First-principles data

compound & system & functional & remark & ¹⁷O quadrupole coupling constant (C_Q) [MHz] & η (EFG) \\
\hline
underdense amorphous InGaZnO$_{4}$ of density 5.24 g/cm³ & O atom (bonded to 2 In and 1 Zn; to 1 In and 2 Zn without the defect; 2.77 Å from the defect) at an O vacancy holding one H (charge -1; as H on metal; the missing O was bonded to 1 In and 2 Zn; nearest metals In at 1.7 Å, Zn at 1.8 Å, Zn at 1.9 Å, Zn at 2.5 Å and Zn at 3.2 Å) & r2SCAN meta-GGA & such values missed their lab check; a learned potential made the glass; metals trap two of the electrons, and in HSE06 such forms are almost never as stable as charge +1 & 6.06 & 0.23 \\